First-principles data

formula; space group; theory; result
Pd3Ca2Si2; No. 12; r²SCAN; "modulus of rigidity (G) 37.2 GPa; Young's modulus 95.7 GPa; Poisson's ratio (μ) 0.28; mass per unit volume 5.67 g cm⁻³; bulk modulus under hydrostatic loading 73.2 GPa; elastic anisotropy index Aᵁ 0.64"
MnGdSbO6; No. 149; HSE06; "calculated direct band gap 4.32 eV; calculated band gap with SOC 4.17 eV"
NaPuTeSe; R3m; r2SCAN+rVV10; "me* (∥ ab) 9.7 m₀; c-axis electron effective mass 33 m₀"
ScSrSb; No. 139; r2SCAN+rVV10; "dNN(Sc–Sb) 3.09 angstrom; dNN(Sr–Sb) 3.38 angstrom"
Al4CoEu2Ge2; No. 139; r²SCAN; atomic volume 19.4 A^3/atom
TlPtZrLi; No. 216; r2SCAN+SOC; "spin splitting of the valence band 11 meV; conduction-electron spin splitting 52 meV; conduction-band spin-splitting coefficient α 0.47 eV Å"
C4H6O6Zn; No. 14; HSE06; calculated band-gap energy 4.13 eV
Ga3Rh2Zr2; No. 12; r²SCAN; "absorption cross section per unit volume of a small sphere in water from 400 to 700 nm 15 μm²/μm³; absorption cross section per unit volume of a small sphere in water from 700 to 1350 nm 5.2 μm²/μm³"
Al3Zr5C; No. 193; r²SCAN; enthalpy of formation -0.57 eV atom⁻¹
AuPtCaGe2; No. 129; r²SCAN; "N_3d(EF) of Ca in states/(eV·Ca atom) 0.33; N_5d(EF) of Pt in states/(eV·Pt atom) 0.23; N_5d(EF) of Au in states/(eV·Au atom) 0.14; N_4s(EF) of Ge in states/(eV·Ge atom) 0.053; N_4p(EF) of Ge in states/(eV·Ge atom) 0.46"
RuCaBO5; No. 15; r²SCAN; "conduction-band density-of-states effective mass 1.8 m₀; effective density of states in the conduction band at 300 K 6e+19 cm⁻³; ΔE to next CB (same spin) 0.02 eV; hole mass 1.6 m₀; m*_DOS,h 2.7 m₀; Nv at 300 K 1.1e+20 cm⁻³"
LaTaO4 (lanthanum tantalate); No. 15; r²SCAN; me* 1.60 m₀
CaCoN3; Pmma; r²SCAN; "plasma frequency 2.21 eV; root mean square (RMS) electron velocity on the Fermi surface 3.06 ×10⁵ m/s; product of electrical resistivity ρ and carrier mean free path λ 33.5 ×10⁻¹⁶ Ω m²; lowest plasma frequency ωp 2.09 eV; highest plasma frequency ωp in any direction 2.30 eV; resistivity × MFP along the best axis 31.8 ×10⁻¹⁶ Ω m²"
HoGdCs2Se4; No. 164; r2SCAN+rVV10; net magnetic moment excluding Ho 4f moments 0.00 μB per formula unit
ZnNi3CaC; No. 191; r²SCAN; "imaginary part of the interband dielectric function at 0.5 eV 61; imaginary part of the interband dielectric function at 0.75 eV 43; imaginary part of the interband dielectric function at 1 eV 29; imaginary part of the interband dielectric function at 1.25 eV 27; imaginary part of the interband dielectric function at 1.5 eV 21; imaginary part of the interband dielectric function at 2 eV 19"
Ga3Pt12V; No. 123; r²SCAN; absolute value of the spin moment μS at the V site (SOC included) 1.27 μ_B
Pr5Bi3; P63/mcm; r2SCAN+rVV10; "average volume of praseodymium atoms by Bader partitioning 27.4 Å³; average volume of bismuth atoms by Bader partitioning 40.8 Å³"
Pb2PdSe2O6Cl2; No. 14; r²SCAN; elastic constant C46 2.3 GPa
Gd2Pt3InGa4; Cmc21; r²SCAN; "dNN(Pt–Ga) 2.55 angstrom; dNN(Pt–In) 2.69 angstrom; dNN(Gd–Pt) 2.93 angstrom; dNN(Gd–Ga) 3.02 angstrom"
PtZn2; Cmcm; r²SCAN; "imaginary part of the interband dielectric function at 3 eV 12; imaginary part of the interband dielectric function at 5 eV 7.8"
GaCr6ScGe5; No. 6; r²SCAN; "abs(CQ) for Ga 57.9 MHz; highest NQR transition frequency for Ga 29.2 MHz"
Ruddlesden-Popper ZrSr2O4; No. 139; r²SCAN; "valence-band hole effective mass within the ab plane 2.4 m₀; mh* (∥ c) 1.1 m₀"
ZrCs2I5Br; No. 107; r2SCAN+rVV10; enthalpy of formation -1.54 eV atom⁻¹
Cs2NiFe(CN)6; Fm-3m; r²SCAN; "Nv at 300 K 1.3e+21 cm⁻³; energy separation to the next valence band of the same spin 0.00 eV; absolute VBM↑–VBM↓ separation 0.02 eV"
MoCrN2; No. 194; r²SCAN; bulk modulus K 272 GPa
PdNi3TiZrHfAs4; No. 6; r²SCAN; atomic volume 16.0 A^3/atom
Ba6Bi3O; Cmc21; r2SCAN+rVV10; "average volume of barium atoms by Bader partitioning 36.2 Å³; average volume of bismuth atoms by Bader partitioning 71.5 Å³; average volume of oxygen atoms by Bader partitioning 22.0 Å³"
K2CdGeSe4; I-4; r2SCAN+rVV10; "dNN(Ge–Se) 2.36 angstrom; dNN(Cd–Se) 2.64 angstrom; dNN(K–Se) 3.15 angstrom"
In12MgCa3; No. 123; r²SCAN; "elastic constant C11 66.3 GPa; elastic constant C12 32.6 GPa; elastic constant C13 30.0 GPa; elastic constant C33 64.2 GPa; elastic constant C44 22.3 GPa; elastic constant C66 23.4 GPa"
PuK2Br6; No. 12; r2SCAN+U; "average volume of potassium atoms by Bader partitioning 24.2 Å³; average volume of plutonium atoms by Bader partitioning 19.0 Å³; average volume of bromine atoms by Bader partitioning 42.3 Å³"
Li2AcInS4; I-42m; r²SCAN; "dNN(In–S) 2.46 angstrom; dNN(Li–S) 2.48 angstrom; dNN(Ac–S) 3.09 angstrom"
LaYNi2B2N2; P4mm; r²SCAN; "absorption cross section per unit volume of a small sphere in water from 400 to 700 nm 20 μm²/μm³; absorption cross section per unit volume of a small sphere in water from 700 to 1350 nm 14 μm²/μm³"